Computed values

the product complex of the gas-phase protolysis Sc(N(CH3)2)3 + N2H4 → Sc(N(CH3)2)2(NH2NH) + HN(CH3)2, singlet by r²SCAN-D4//ωB97X-D3(BJ) (remark: not checked against measurements) => 298 K enthalpy referenced to the isolated reactants -158.7 kJ/mol
α-quartz SiO2 (space group P3221), Ge on Si's site next to a vacancy of O, net spin 0 μB at charge 0 and 1 μB at charge -1 by HISS (remark: the same atoms are lower as another defect; such values missed their lab check) => E_abs for electron photoemission to the conduction band from q = -1 (vertical) 3.26 eV, E_em for hole capture at q = -1 (vertical, if radiative) 5.71 eV
A-type lanthanum oxide, Hf_La-Zr_La complex, charge 0, on the O site with 4 La at 2.37 to 2.45 Å, atom: Zr with 5 O at 2.08 to 2.18 Å, part of the defect by r2SCAN meta-GGA => Zr Bader charge q (ground state) 2.08 e
O dangling bond (backed by one Si) with added F near the interface of SiO2 on the polar faces of 4H-SiC, 3.3 Å into the amorphous SiO2 from interface 1, the Si face (0001) of 4H-SiC against SiO2 by HISS (remark: one site in one model; shallow levels aren't counted; a lower structure may be missing; the passivant doesn't stay bonded at the defect; the defect moves or rebonds away from this site; a charge that is stable in HSE06 wasn't tried in r2SCAN; its depth differs with its charge) => stable charge state in the p-type limit (E_F at the top of the 4H-SiC valence band) 1 e, stable charge q for a Fermi energy at the 4H-SiC conduction-band edge -2 e
SiH4* → SiH3* + H* on Si-terminated PtSi(011) (b < a < c) with 6.3 Cl nm⁻² preadsorbed, 1.58 nm² surface supercell by rev-vdW-DF2 (remark: this method missed its lab check on clean surfaces' barriers; the surface itself rearranges) => forward barrier E_a,fwd, referenced to the adsorbed reactant 0.42 eV, activation barrier for the back reaction starting from separately adsorbed products 0.57 eV, apparent activation energy relative to the gas-phase reactant 0.24 eV
aluminum nitride, point defect Ru_Al, charge -2, spin 3/2, about C3v symmetry, nucleus: Al with 4 N at 1.87 to 1.91 Å, 5.26 Å from the atom with the most spin, mean of 6 alike by DD-PBE0 on HSE06 geometries (remark: the isotropic part lacks core polarization) => ²⁷Al Fermi contact coupling A_iso 1.64 MHz, axial part b of the aluminum-27 hyperfine interaction (A∥ = A_iso + 2b) 0.21 MHz
inward diffusion of F at the Si/Ti-terminated Ti5Si3(0001) surface, the most weakly bound atom of an adsorbed layer of 10.4 F atoms/nm² (5 per cell), with the others left on the surface, from its most stable site up to 2.15 Å deep to that 2.15 to 4.3 Å deep by rev-vdW-DF2 (remark: not checked against measurements) => E_a (overall, without ZPE) 1.42 eV, ZPE correction to the activation energy 0 eV, frequency prefactor evaluated at 300 °C 3.4e+12 s⁻¹
aqueous cleavage of the Si-B bond of Si(OH)3-BH3⁻ (a cluster model of boron-doped silicon) by F⁻, with 3 extra water molecules treated explicitly, 1 mol L⁻¹ etchant, via a dissociative pathway by DLPNO-CCSD(T)/CBS//B3LYP-D4 plus ωB97M-V/SMD solvation (remark: this method missed its lab check; continuum solvation is poor at so high a charge) => Gibbs free energy of the product complex relative to the separated reactants at 25 °C -71.6 kJ/mol